DFT results

cubic CsSrCl3 [Pm-3m, no. 221] was studied in r2SCAN+rVV10, where its computed energy band gap equals 5.7 eV.
Within r2SCAN, TiN: the TiN(001) surface with 2 Al added and 1 N removed, structure 2fc3dc is found to have a net change in energy since the start of -0.65 eV.
NaErCl4 [P2/c, no. 13] was studied in r2SCAN+rVV10 (remark: 4f moments left out), where its magnetic moment equals 0.0 μB/atom.
Interstitial H (H_i) in ZrIr2Si2 [P4/nmm, no. 129] was studied in r2SCAN, where its H–host binding energy for a single guest atom equals -0.38 eV, its effective volume of one added hydrogen atom equals 1.7 Å^3 and its ΔM_tot of the cell on adding one H atom equals 0.00 Bohr magnetons.
Within r2SCAN, ZnTe with N impurities at 10^19.4 cm⁻³, grown at 300 °C under conditions corresponding to 0.31 on a scale from anion-poor (0) to anion-rich (1) is found to have a log₁₀ of the hole density in cm⁻³ of 17.73, a decimal logarithm of the compensation charge density in cm⁻³ of 19.09 and a μ − μ_sat of 0.920 eV.
Si: the Si(001) surface with 1 P and 2 H added, and 2 Si removed, structure e95dd6 was studied in PBEsol, where its net change in energy since the start equals -0.48 eV.
PuMg2Ni2 [Pmmn, no. 59] was studied in r2SCAN, where its magnetic moment equals 0.0 μB/atom.
Within HSE06, ThTeBr2 [Cmc21, no. 36] is found to have a computed energy band gap of 2.2 eV.